polar orthorhombic ZrO2 doped with 6.25% Y (cation-site basis) with both compensating (1.56%) and uncompensated (1.56%) vacancies on the O sites, σ = 0, Zr30Y2O62 SQS (one configuration), monodomain, direction 1 = longest axis, direction 3 = +P defined from the fluorite structure by r2SCAN+rVV10 (remark: not checked against measurements) => piezoelectric constant e33 -1.61 C/m², piezoelectric constant e31 -0.91 C/m², piezoelectric constant e32 -1.61 C/m², piezoelectric constant e15 -0.10 C/m², piezoelectric constant e24 0.76 C/m²
wurtzite AlN co-doped with Ca (8.33% of cation sites) and Ti (8.33% of cation sites), (0001) film, εxx = εyy = -3%, single SQS cell (Al40Ca4Ti4N48), single ferroelectric domain by LDA (remark: not checked against measurements) => piezoelectric constant e33 1.18 C/m², piezoelectric constant e31 -0.72 C/m², piezoelectric constant e15 -0.59 C/m², piezoelectric constant e31,f of a clamped film -1.14 C/m²
wurtzite GaN co-doped with Mg (4.17% of cation sites) and Ge (4.17% of cation sites), zero stress, single Ga44Mg2Ge2N48 SQS, monodomain state by PBEsol (remark: not checked against measurements) => piezoelectric constant e33 0.77 C/m², piezoelectric constant e31 -0.43 C/m², piezoelectric constant e15 -0.30 C/m², piezoelectric constant e31,f of a clamped film -0.62 C/m²
wurtzite Al0.75Sc0.25N with 8.33% In on the cation sublattice, zero stress, single Al32Sc12In4N48 SQS, monodomain state by PBEsol (remark: not checked against measurements) => piezoelectric constant e33 2.14 C/m², piezoelectric constant e31 -0.70 C/m², piezoelectric constant e15 -0.31 C/m², piezoelectric constant e31,f of a clamped film -1.85 C/m²
polar orthorhombic (Pca21) Hf0.5Zr0.5O2 with Al on 12.5% of the cation sites, Si on 6.25% of the cation sites and compensating vacancies on 3.12% of the O sites, stress-free, one quasi-random Hf13Zr13Al4Si2O62 cell, single domain, axis 1 the long one and 3 along the polarization as counted from fluorite by r2SCAN+rVV10 (remark: not checked against measurements; the polar phase is strongly distorted; functionals disagree widely) => piezoelectric constant e33 -1.51 C/m²
polar orthorhombic (Pca21) ZrO2 with La on 6.25% of the cation sites and compensating vacancies on 1.56% of the O sites, (001) film at -3% biaxial strain, one quasi-random Zr30La2O63 cell, single domain, axis 1 the long one and 3 along the polarization as counted from fluorite by LDA (remark: not checked against measurements; functionals disagree widely) => piezoelectric constant e33 -0.94 C/m²
wurtzite AlN with Si on 6.25% of the cation sites and compensating vacancies on 2.08% of the cation sites, (0001) film at -3% biaxial strain, one quasi-random Al44Si3N48 cell, single domain by LDA (remark: not checked against measurements) => piezoelectric constant e33 1.15 C/m², piezoelectric constant e31 -0.81 C/m², piezoelectric constant e15 -0.59 C/m², piezoelectric constant e31,f of a clamped film -1.10 C/m²
polar orthorhombic (Pca21) ZrO2 with Y on 9.38% of the cation sites and V on 9.38% of the cation sites, stress-free, one quasi-random Zr26Y3V3O64 cell, single domain, axis 1 the long one and 3 along the polarization as counted from fluorite by r2SCAN (remark: not checked against measurements; the polar phase is strongly distorted; functionals disagree widely) => piezoelectric constant e33 -1.39 C/m²
wurtzite AlN co-doped with Mg (4.17% of cation sites) and Zr (4.17% of cation sites), zero stress, single Al44Mg2Zr2N48 SQS, monodomain state by LDA (remark: not checked against measurements) => piezoelectric constant e33 1.88 C/m², piezoelectric constant e31 -0.70 C/m², piezoelectric constant e15 -0.36 C/m², piezoelectric constant e31,f of a clamped film -1.39 C/m²
wurtzite ZnO co-doped with Li (8.33% of cation sites) and Ga (8.33% of cation sites), zero stress, single Zn40Li4Ga4O48 SQS, monodomain state by r2SCAN+rVV10 (remark: not checked against measurements) => piezoelectric constant e33 1.32 C/m², piezoelectric constant e31 -0.68 C/m², piezoelectric constant e15 -0.51 C/m², piezoelectric constant e31,f of a clamped film -1.38 C/m²
polar orthorhombic (Pca21) ZrO2 with Pb on 3.12% of the cation sites and compensating vacancies on 1.56% of the O sites, stress-free, one quasi-random Zr31PbO63 cell, single domain, axis 1 the long one and 3 along the polarization as counted from fluorite by LDA (remark: not checked against measurements) => piezoelectric constant e33 -1.72 C/m², piezoelectric constant e31 -1.22 C/m², piezoelectric constant e32 -1.88 C/m², piezoelectric constant e15 -0.17 C/m², piezoelectric constant e24 0.75 C/m²
wurtzite ZnO with Li on 16.7% of the cation sites and Y on 16.7% of the cation sites, stress-free, one quasi-random Zn32Li8Y8O48 cell, single domain by r2SCAN (remark: not checked against measurements) => piezoelectric constant e33 1.60 C/m², piezoelectric constant e31 -0.50 C/m², piezoelectric constant e15 -0.39 C/m², piezoelectric constant e31,f of a clamped film -1.40 C/m²
polar orthorhombic (Pca21) Hf0.5Zr0.5O2 with Cd on 3.12% of the cation sites and compensating vacancies on 1.56% of the O sites, σ = 0, Zr16Hf15CdO63 SQS (one configuration), monodomain, direction 1 = longest axis, direction 3 = +P defined from the fluorite structure by PBEsol (remark: not checked against measurements) => piezoelectric constant e33 -1.26 C/m², piezoelectric constant e31 -1.30 C/m², piezoelectric constant e32 -1.52 C/m², piezoelectric constant e15 -0.18 C/m², piezoelectric constant e24 0.68 C/m²
polar orthorhombic (Pca21) ZrO2 with Cr on 6.25% of the cation sites and compensating vacancies on 1.56% of the O sites, σ = 0, Zr30Cr2O63 SQS (one configuration), monodomain, direction 1 = longest axis, direction 3 = +P defined from the fluorite structure by HSE06 (remark: not checked against measurements) => piezoelectric constant e33 -1.46 C/m², piezoelectric constant e31 -1.60 C/m², piezoelectric constant e32 -1.51 C/m², piezoelectric constant e15 -0.26 C/m², piezoelectric constant e24 0.55 C/m²
wurtzite AlN co-doped with Mg (8.33% of cation sites) and Ti (8.33% of cation sites), (0001) film, εxx = εyy = +2%, single SQS cell (Al40Mg4Ti4N48), single ferroelectric domain by PBEsol (remark: not checked against measurements) => piezoelectric constant e33 2.51 C/m², piezoelectric constant e31 -0.54 C/m², piezoelectric constant e15 -0.16 C/m², piezoelectric constant e31,f of a clamped film -1.80 C/m²
wurtzite BeO with 41.7% Zn on the cation sublattice, zero stress, single Be28Zn20O48 SQS, monodomain state by PBEsol (remark: not checked against measurements) => piezoelectric constant e33 0.83 C/m², piezoelectric constant e31 -0.42 C/m², piezoelectric constant e15 -0.25 C/m², piezoelectric constant e31,f of a clamped film -0.70 C/m²
polar orthorhombic (Pca2_1) Hf0.5Zr0.5O2, Sn on 6.25% of cation sites, uncompensated O vacancies on 1.56% of O sites, σ = 0, Hf15Zr15Sn2O63 SQS (one configuration), monodomain, direction 1 = longest axis, direction 3 = +P defined from the fluorite structure by HSE06 (remark: not checked against measurements) => piezoelectric constant e33 -1.39 C/m², piezoelectric constant e31 -2.45 C/m², piezoelectric constant e32 -1.76 C/m², piezoelectric constant e15 -0.42 C/m², piezoelectric constant e24 0.53 C/m²
wurtzite AlN with silicon substituted on 6.25% of cation sites and a compensating cation-vacancy concentration of 2.08% of cation sites, zero stress, single Al44Si3N48 SQS, monodomain state by r2SCAN (remark: not checked against measurements) => piezoelectric constant e33 1.46 C/m², piezoelectric constant e31 -0.56 C/m², piezoelectric constant e15 -0.31 C/m², piezoelectric constant e31,f of a clamped film -0.96 C/m²
wurtzite Al0.75Sc0.25N co-doped with Zn (4.17% of cation sites) and Zr (4.17% of cation sites), zero stress, single Al32Sc12Zr2Zn2N48 SQS, monodomain state by r2SCAN (remark: not checked against measurements) => piezoelectric constant e33 2.27 C/m², piezoelectric constant e31 -0.68 C/m², piezoelectric constant e15 -0.28 C/m², piezoelectric constant e31,f of a clamped film -1.93 C/m²
wurtzite GaN co-doped with Sr (4.17% of cation sites) and Si (4.17% of cation sites), zero stress, single Ga44Sr2Si2N48 SQS, monodomain state by PBEsol (remark: not checked against measurements) => piezoelectric constant e33 0.73 C/m², piezoelectric constant e31 -0.39 C/m², piezoelectric constant e15 -0.32 C/m², piezoelectric constant e31,f of a clamped film -0.59 C/m²
Pca2_1 ZrO2:(Al,Y) with 3.12% Al and 3.12% Y on the cation sublattice and 1.56% charge-compensating V_O on the O sublattice, σ = 0, Zr30AlYO63 SQS (one configuration), monodomain, direction 1 = longest axis, direction 3 = +P defined from the fluorite structure by LDA (remark: not checked against measurements) => piezoelectric constant e33 -1.79 C/m², piezoelectric constant e31 -1.15 C/m², piezoelectric constant e32 -1.66 C/m², piezoelectric constant e15 -0.11 C/m², piezoelectric constant e24 0.87 C/m²
wurtzite GaN with 20.8% B on the cation sublattice, zero stress, single Ga38B10N48 SQS, monodomain state by LDA (remark: not checked against measurements; functionals disagree widely) => piezoelectric constant e33 -0.73 C/m²
wurtzite GaN with Ca on 8.33% of the cation sites and Ti on 8.33% of the cation sites, (0001) film at -2% biaxial strain, one quasi-random Ga40Ca4Ti4N48 cell, single domain by PBEsol (remark: not checked against measurements) => piezoelectric constant e33 0.87 C/m², piezoelectric constant e31 -0.47 C/m², piezoelectric constant e15 -0.40 C/m², piezoelectric constant e31,f of a clamped film -0.77 C/m²
wurtzite AlN with La on 33.3% of the cation sites, (0001) film at -3% biaxial strain, one quasi-random Al32La16N48 cell, single domain by r2SCAN+rVV10 (remark: not checked against measurements; functionals disagree widely) => piezoelectric constant e33 0.32 C/m²
polar orthorhombic (Pca2_1) Hf0.5Zr0.5O2, Ge on 3.12% of cation sites, uncompensated O vacancies on 1.56% of O sites, σ = 0, Zr16Hf15GeO63 SQS (one configuration), monodomain, direction 1 = longest axis, direction 3 = +P defined from the fluorite structure by HSE06 (remark: not checked against measurements) => piezoelectric constant e33 -1.36 C/m², piezoelectric constant e31 -1.86 C/m², piezoelectric constant e32 -1.59 C/m², piezoelectric constant e15 -0.39 C/m², piezoelectric constant e24 0.58 C/m²
50% Zr-substituted polar orthorhombic HfO2 (Pca21) with layer-by-layer dopant filling of adjacent cation planes normal to b, cell and ions relaxed to zero stress, Hf16Zr16O64 cell, single-domain state, 1 along the long axis, 3 along P measured from the fluorite phase by r2SCAN (remark: not checked against measurements) => piezoelectric constant e33 -1.38 C/m², piezoelectric constant e31 -1.88 C/m², piezoelectric constant e32 -1.66 C/m², piezoelectric constant e15 -0.29 C/m², piezoelectric constant e24 0.68 C/m²
wurtzite AlN co-doped with Ga (4.17% of cation sites) and La (4.17% of cation sites), zero stress, single Al44Ga2La2N48 SQS, monodomain state by r2SCAN+rVV10 (remark: not checked against measurements) => piezoelectric constant e33 1.49 C/m², piezoelectric constant e31 -0.57 C/m², piezoelectric constant e15 -0.42 C/m², piezoelectric constant e31,f of a clamped film -1.02 C/m²
wurtzite AlN with 29.2% Sc on the cation sublattice, zero stress, single Al34Sc14N48 SQS, monodomain state by PBEsol => piezoelectric constant e33 2.45 C/m², piezoelectric constant e31 -0.76 C/m², piezoelectric constant e15 -0.27 C/m², piezoelectric constant e31,f of a clamped film -2.28 C/m²
Pca2_1 HfO2:(Y,Sc) with 3.12% Y and 3.12% Sc on the cation sublattice and 1.56% charge-compensating V_O on the O sublattice, σ = 0, Hf30YScO63 SQS (one configuration), monodomain, direction 1 = longest axis, direction 3 = +P defined from the fluorite structure by PBEsol (remark: not checked against measurements) => piezoelectric constant e33 -1.21 C/m², piezoelectric constant e31 -1.34 C/m², piezoelectric constant e32 -1.26 C/m², piezoelectric constant e15 -0.19 C/m², piezoelectric constant e24 0.66 C/m²
wurtzite AlN co-doped with Mg (4.17% of cation sites) and Sn (4.17% of cation sites), zero stress, single Al44Mg2Sn2N48 SQS, monodomain state by HSE06 (remark: not checked against measurements) => piezoelectric constant e33 1.55 C/m², piezoelectric constant e31 -0.61 C/m², piezoelectric constant e15 -0.34 C/m², piezoelectric constant e31,f of a clamped film -1.08 C/m²
polar orthorhombic (Pca21) HfO2 with Sc on 6.25% of the cation sites and compensating vacancies on 1.56% of the O sites, (001) thin film under -3% epitaxial strain, equal biaxial, one Hf30Sc2O63 SQS supercell, single-domain, Cartesian 1 along the longest lattice vector of the polar cell, 3 along +P with fluorite as the zero of polarization by LDA (remark: not checked against measurements) => piezoelectric constant e33 -0.50 C/m², piezoelectric constant e31 -0.36 C/m², piezoelectric constant e32 -1.50 C/m², piezoelectric constant e15 0.11 C/m², piezoelectric constant e24 0.91 C/m²
wurtzite AlN with B on 4.17% of the cation sites, (0001) film at 0% biaxial strain, one quasi-random Al46B2N48 cell, single domain by LDA (remark: not checked against measurements) => piezoelectric constant e33 1.62 C/m², piezoelectric constant e31 -0.65 C/m², piezoelectric constant e15 -0.33 C/m², piezoelectric constant e31,f of a clamped film -1.14 C/m²